r2SCAN+rVV10 run on La₄NSSe₂ [P2/m, no. 10] finished: absorption cross section per particle volume (C_abs/V) for a small sphere immersed in water, 400 to 700 nm = 19 μm²/μm³, absorption cross section per particle volume (C_abs/V) for a small sphere immersed in water, 700 to 1350 nm = 17 μm²/μm³
r2SCAN meta-GGA run on Fe₂MnPt [I4/mmm, no. 139] finished: absorption cross section per particle volume (C_abs/V) for a small sphere immersed in water, 400 to 700 nm = 11 μm²/μm³, absorption cross section per particle volume (C_abs/V) for a small sphere immersed in water, 700 to 1350 nm = 3.9 μm²/μm³
r2SCAN meta-GGA run on Cu₂Y₃Zn₄ [C2/m, no. 12] finished: absorption cross section per particle volume (C_abs/V) for a small sphere immersed in water, 400 to 700 nm = 38 μm²/μm³, absorption cross section per particle volume (C_abs/V) for a small sphere immersed in water, 700 to 1350 nm = 4.0 μm²/μm³
r2SCAN meta-GGA run on CoFeZr [Imma, no. 74] finished: absorption cross section per particle volume (C_abs/V) for a small sphere immersed in water, 400 to 700 nm = 12 μm²/μm³, absorption cross section per particle volume (C_abs/V) for a small sphere immersed in water, 700 to 1350 nm = 3.6 μm²/μm³
r2SCAN+rVV10 run on Au3HfTe4 [P-43m] finished: absorption cross section per particle volume (C_abs/V) for a small sphere immersed in water, 400 to 700 nm = 8.2 μm²/μm³, absorption cross section per particle volume (C_abs/V) for a small sphere immersed in water, 700 to 1350 nm = 7.4 μm²/μm³
r2SCAN meta-GGA run on Sc6Co2Si [Immm] finished: absorption cross section per particle volume (C_abs/V) for a small sphere immersed in water, 400 to 700 nm = 14 μm²/μm³, absorption cross section per particle volume (C_abs/V) for a small sphere immersed in water, 700 to 1350 nm = 4.6 μm²/μm³
r2SCAN meta-GGA run on ordered Ba₀.₅Sr₀.₅PdTl₂ [Amm2, no. 38] finished: absorption cross section per particle volume (C_abs/V) for a small sphere immersed in water, 400 to 700 nm = 18 μm²/μm³, absorption cross section per particle volume (C_abs/V) for a small sphere immersed in water, 700 to 1350 nm = 6.3 μm²/μm³
r2SCAN+rVV10 run on PrAuBi2 [P4/nmm] finished: absorption cross section per particle volume (C_abs/V) for a small sphere immersed in water, 400 to 700 nm = 13 μm²/μm³, absorption cross section per particle volume (C_abs/V) for a small sphere immersed in water, 700 to 1350 nm = 4.1 μm²/μm³